1. SrZnCl4 (I41/a), (112) face: DFT-r2SCAN surface energy σ 0.27 J/m^2
2. TbPtIn (P-62m), (20-21) face: DFT-r2SCAN surface energy σ 1.22 J/m^2
3. Li2Cu3 (P-1), (001) face: DFT-r2SCAN surface energy σ 0.93 J/m^2
4. PrCrTeO6 (P-31c), (10-10) face: r2SCAN+U surface energy σ 1.37 J/m^2
5. Sc3Ir (Pnma), (031) surface: DFT-r2SCAN surface energy σ 1.36 J/m^2
6. NaPbF3 (Pnma), (121) face: DFT-r2SCAN surface energy σ 0.39 J/m^2
7. Cu2CdSnTe3S (Cm), (021) face: r2SCAN+rVV10 (remark: may be polar) surface energy σ 0.48 J/m^2
8. MoAl5 (R-3c), (01-12) face: DFT-r2SCAN surface energy σ 1.41 J/m^2
9. NiRhB (Pnma), (013) face, no spin: DFT-r2SCAN surface energy σ 2.28 J/m^2
10. bismuth oxytelluride (I4/mmm), (116) face: DFT-r2SCAN surface energy σ 0.40 J/m^2
11. double perovskite LiBa2ReO6, (111) face: r2SCAN+rVV10 surface energy σ 0.82 J/m^2
12. CaAgAs (P-62m), (11-21) face: DFT-r2SCAN surface energy σ 0.83 J/m^2
13. Sn2TeI2 (R-3m), (01-18) face: r2SCAN+rVV10 surface energy σ 0.22 J/m^2
14. Tm10In3Sb3 (P-62m), (10-12) face: r2SCAN+rVV10 surface energy σ 1.26 J/m^2
15. ZnHfN2 (P3m1), (11-20) face: DFT-r2SCAN surface energy σ 1.72 J/m^2
16. LiNb10O18 (P21/c), (11-1) face: DFT-r2SCAN surface energy σ 1.23 J/m^2